Within PET-OMat-S (machine-learned potential), In5PN2Sb2 (C2/m, No. 12) is found to have a heat of formation of 0.27 eV atom⁻¹.